Compound, Symmetry, Theory, Remark, Highest optical phonon frequency at Γ [cm⁻¹]
hexagonal BaCdOTe, P63mc, PET-OMAD-S+D3(BJ) (machine-learned potential), without LO-TO splitting, 499